r2SCAN gives Mg2O3Sr (Cmc2_1, #36) a mass density of 3.57 g/cm3, an energy above the convex hull of competing phases of 123 meV per atom and a cohesive energy (E_coh) of 5.14 eV per atom.